Computed values

- Al2GaScN4 (Pm, #6), neutral interstitial hydrogen atom (H_{i}), (010) biaxial strain ε = +3% ({11-20} in hexagonal indices), 32-atom cell, elemental reference states: DFT-PBE (remark: doubtful: it includes the strain energy of another functional's geometry) defect formation energy 1.9 eV
- wurtzite Si0.5Ge0.5 (P63mc, #186): DFT (r2SCAN) (remark: doubtful: it includes the strain energy of another functional's geometry) formation energy per atom 0.0 eV per atom
- GaInZnTe4 (I-4, #82): DFT-PBE m_h* (harmonic average over directions) 0.196 m_e, highest zone-center phonon frequency of the computed cell 199.0 cm-1, ΔE_mix vs. I-4 ZnIn2Te4 and I-4 ZnGa2Te4 2.106 meV atom⁻¹
- Cd6Ca2SiGe (P4mm, #99): revPBE+D3(BJ) (remark: doubtful: it includes the strain energy of another functional's geometry) ΔE_mix vs. P4/nmm CaCd3Si and P4/nmm CaCd3Ge 0.735 meV atom⁻¹